Compound; Theory; Remark; Result
Al(C2H5)F2* dissociation to Al(C2H5)F* + F* on the RuAl(110) surface exposing both Al and Ru; RPBE//rev-vdW-DF2; -; "activation barrier relative to the adsorbed reactant 0.52 eV; energy of the activated complex relative to the reactant in the gas phase -0.17 eV"
loss of one O atom from adsorbed HCO to the surface, forming CH* and O*, on Al-terminated NiAl(100); rev-vdW-DF2; this method missed its lab check; activation barrier relative to the adsorbed reactant 0.44 eV